{"formula": "ZrI4", "sg": "P-43m", "case": "+1% biaxial strain in the (001) plane", "xc": "rev-vdW-DF2", "density [g/cm³]": 4.230, "mean distance to the nearest neighbour [Å]": 2.692, "shortest distance from Zr to its first shell of neighbours [Å]": 2.692, "longest distance from Zr to its first shell of neighbours [Å]": 2.692, "strain normal to the (001) plane [%]": -0.707, "measured": "unstrained ZrI4 (phase not stated): density = 4.793 g/cm³"}
{"formula": "Ba₂O₆PrSb", "sg": "Fm3̄m", "case": "biaxial ε∥ = +1.6%, (110) plane", "xc": "PBEsol", "density [g/cm³]": 6.611, "mean distance to the nearest neighbour [Å]": 2.239, "shortest distance from Sb to its first shell of neighbours [Å]": 2.016, "longest distance from Sb to its first shell of neighbours [Å]": 2.038, "strain normal to the (110) plane [%]": -1.389, "measured": "unstrained Ba2O6PrSb (Fm-3m): density = 6.676 g/cm³"}
{"formula": "Ge2Bi4Se3Te5", "sg": "R3m", "xc": "rev-vdW-DF2", "density [g/cm³]": 7.485, "mean distance to the nearest neighbour [Å]": 2.962, "lattice constant a [Å]": 4.239, "lattice constant c [Å]": 79.37, "mean distance from the Bi site to its first shell of neighbours [Å]": 3.217}
{"formula": "GeHf₃O₈", "sg": "Pmm2", "xc": "PBEsol", "density [g/cm³]": 9.510, "lattice constant a [Å]": 3.485, "lattice constant b [Å]": 7.028, "lattice constant c [Å]": 5.247, "mean distance from the Ge site to its 4 nearest neighbours [Å]": 1.891}
{"formula": "germanium(IV) oxide (GeO₂)", "sg": "I4₁/amd", "xc": "PBEsol", "density [g/cm³]": 5.508, "mean distance to the nearest neighbour [Å]": 1.878, "lattice constant a [Å]": 3.722, "lattice constant c [Å]": 9.106, "shortest distance from Ge to another atom [Å]": 1.878, "measured": "GeO2 (α): density = 6.239 g/cm³"}
{"formula": "zinc monoselenide (ZnSe)", "case": "biaxial ε∥ = -1.5%, (001) plane", "xc": "PBE", "density [g/cm³]": 5.147, "mean distance to the nearest neighbour [Å]": 2.474, "shortest distance from Se to its first shell of neighbours [Å]": 2.474, "longest distance from Se to its first shell of neighbours [Å]": 2.474, "strain normal to the (001) plane [%]": 1.689, "measured": "unstrained ZnSe (sphalerite, F-43m): density = 5.264 g/cm³"}
{"formula": "ordered Nb₀.₅Ta₀.₅", "sg": "Pm3̄m", "xc": "PBEsol", "density [g/cm³]": 12.94, "mean distance to the nearest neighbour [Å]": 2.837, "lattice constant a [Å]": 3.275, "mean distance from the Ta site to its 8 nearest neighbours [Å]": 2.837}
{"formula": "rock-salt silver monochloride", "sg": "Fm3̄m", "xc": "PBEsol", "density [g/cm³]": 5.905, "mean distance to the nearest neighbour [Å]": 2.721, "lattice constant a [Å]": 5.442, "mean distance from the Cl site to its 6 nearest neighbours [Å]": 2.721, "measured": "density = 5.53 g/cm³, a = 5.54 Å (sodium chloride structure, 298 K)"}
{"formula": "VZr intermetallic", "sg": "Pm3̄m", "case": "uniaxial strain ∥ [001]: +2.4%", "xc": "PBEsol", "density [g/cm³]": 6.427, "mean distance to the nearest neighbour [Å]": 2.879, "shortest distance from V to its first shell of neighbours [Å]": 2.879, "longest distance from V to its first shell of neighbours [Å]": 2.879, "mean transverse strain [%]": -0.889}
{"formula": "Au₂CuSn intermetallic", "sg": "P4mm", "xc": "PBEsol", "density [g/cm³]": 13.81, "mean distance to the nearest neighbour [Å]": 2.652, "lattice constant a [Å]": 3.553, "lattice constant c [Å]": 5.489, "mean distance from the Au site to its first shell of neighbours [Å]": 2.982}
{"formula": "Ag", "sg": "Im-3m", "xc": "PBE", "density [g/cm³]": 9.974, "mean distance to the nearest neighbour [Å]": 2.857, "lattice constant a [Å]": 3.299, "mean distance from the Ag site to its 8 nearest neighbours [Å]": 2.857, "measured": "Ag (cubic close-packed, Fm-3m): density = 10.5 g/cm³"}
{"formula": "AgTaO3", "sg": "Pm-3m", "xc": "PBEsol", "density [g/cm³]": 9.041, "mean distance to the nearest neighbour [Å]": 2.141, "lattice constant a [Å]": 3.955, "mean distance from the Ta site to its 6 nearest neighbours [Å]": 1.977, "measured": "AgTaO3 (perovskite type): density = 9.244 g/cm³ (X-ray cell volume)"}
{"formula": "Al₃BSb₄", "sg": "Amm2", "xc": "PBEsol", "density [g/cm³]": 4.561, "mean distance to the nearest neighbour [Å]": 2.483, "lattice constant a [Å]": 4.177, "lattice constant b [Å]": 8.434, "lattice constant c [Å]": 11.96, "mean distance from the B site to its 4 nearest neighbours [Å]": 2.402}
{"formula": "LuGa2AlS6", "sg": "R3", "xc": "LDA", "density [g/cm³]": 4.764, "mean distance to the nearest neighbour [Å]": 2.387, "lattice constant a [Å]": 6.207, "lattice constant c [Å]": 16.73, "mean distance from the Lu site to its 6 nearest neighbours [Å]": 2.614}
{"formula": "cesium gold indium chloride Cs₂AuInCl₆", "sg": "Pmn2₁", "case": "under 8 GPa", "xc": "PBE", "density [g/cm³]": 5.332, "mean distance to the nearest neighbour [Å]": 2.602, "longest distance from Cl to its first shell of neighbours [Å]": 2.630, "change in volume [%]": -26.59}
{"formula": "MgZnSe2", "sg": "P3m1", "xc": "PBEsol", "density [g/cm³]": 4.234, "mean distance to the nearest neighbour [Å]": 2.476, "lattice constant a [Å]": 4.087, "lattice constant c [Å]": 6.713, "mean distance from the Se site to its 4 nearest neighbours [Å]": 2.508}
{"formula": "cesium cobalt fluoride Cs₃CoF₆", "sg": "Fm3̄m", "xc": "PBE", "remark": "not the ground state", "density [g/cm³]": 4.314, "mean distance to the nearest neighbour [Å]": 2.335, "lattice constant a [Å]": 9.583, "mean distance from the Co site to its 6 nearest neighbours [Å]": 1.954}
{"formula": "Ru₂PtNiAl₄ intermetallic", "sg": "R3̄m", "xc": "PBEsol", "density [g/cm³]": 8.967, "mean distance to the nearest neighbour [Å]": 2.517, "lattice constant a [Å]": 4.194, "lattice constant c [Å]": 20.56, "mean distance from the Pt site to its 8 nearest neighbours [Å]": 2.601}
{"formula": "Cd3S2Se", "sg": "P3m1", "xc": "PBEsol", "density [g/cm³]": 5.130, "mean distance to the nearest neighbour [Å]": 2.542, "lattice constant a [Å]": 4.183, "lattice constant c [Å]": 10.26, "mean distance from the Cd site to its 4 nearest neighbours [Å]": 2.564}
{"formula": "indium gold telluride InAuTe", "sg": "P6₃/mmc", "xc": "PBEsol", "density [g/cm³]": 9.265, "mean distance to the nearest neighbour [Å]": 2.958, "mean distance from the In site to its 6 nearest neighbours [Å]": 3.404}
{"formula": "ordered SnS₀.₆Te₀.₄", "sg": "R3̄m", "xc": "PBEsol", "density [g/cm³]": 5.945, "mean distance to the nearest neighbour [Å]": 2.956, "lattice constant a [Å]": 4.221, "lattice constant c [Å]": 51.32, "mean distance from the Sn site to its 6 nearest neighbours [Å]": 2.981}
{"formula": "iridium cobalt ruthenium silicide IrCo₂RuSi₄", "sg": "Pm", "xc": "PBEsol", "density [g/cm³]": 8.709, "mean distance to the nearest neighbour [Å]": 2.325, "lattice constant a [Å]": 5.481, "lattice constant b [Å]": 2.938, "lattice constant c [Å]": 6.200, "β of the conventional cell [°]": 90.66}
{"formula": "PdPtNi₂ intermetallic", "sg": "Cmmm", "xc": "PBEsol", "density [g/cm³]": 13.69, "mean distance to the nearest neighbour [Å]": 2.596, "lattice constant a [Å]": 5.344, "lattice constant b [Å]": 7.127, "lattice constant c [Å]": 2.668, "mean distance from the Pd site to its 12 nearest neighbours [Å]": 2.621}
{"formula": "B2 nickel monosilicide", "sg": "Pm3̄m", "xc": "PBE", "density [g/cm³]": 6.314, "mean distance to the nearest neighbour [Å]": 2.457, "lattice constant a [Å]": 2.837, "shortest distance from Ni to another atom [Å]": 2.457, "measured": "NiSi (Pnma): density = 5.92 g/cm³"}